Calculated properties

[r²SCAN+rVV10] free-standing HfO₂ slab (parent phase: tetragonal P42/nmc, orientation: (100), cation layers: 12), indices in the a, b, c = 3.6, 3.6, 5.2 Å setting, adsorbate-free (remark: not checked against measurements; it may have no barrier to the lower form; only metastable): cation layer 7 effective coordination number (layers numbered from the higher-vacuum-level side) = 6.8, cation layer 8 effective coordination number (layers numbered from the higher-vacuum-level side) = 6.3, cation layer 9 effective coordination number (layers numbered from the higher-vacuum-level side) = 6.6, cation layer 10 effective coordination number (layers numbered from the higher-vacuum-level side) = 6.2, cation layer 11 effective coordination number (layers numbered from the higher-vacuum-level side) = 6.6, cation layer 12 effective coordination number (layers numbered from the higher-vacuum-level side) = 5.7